Calculations on the etch step *Rh + *F → RhF(g) (the Rh is an adatom, and takes F from the terrace) on Rh(111) whose terrace holds 1.0 F atoms per nm² (0.99 nm² surface cell) with r2SCAN+rVV10 (remark: r2SCAN+rVV10's magnetism here may be an artefact; the saddle may be that of another motion) yield a r(Rh-F) at the TS, bond formed of 3.40 Å, a r‡(Rh-F), shorter of two cleaved bonds of 2.79 Å, a r‡(Rh-F), longer of two cleaved bonds of 2.92 Å and a minimum possible magnitude of the TS imaginary frequency of 89 1/cm.